Crystal & Space group & Method & Cell volume per atom [Å3/atom] \\
\hline
ZrCrN$_{2}$ & P4/mmm, #123 & MS2 & 10.7 \\
InGaSeTe & R3m, #160 & LDA & 28.8 \\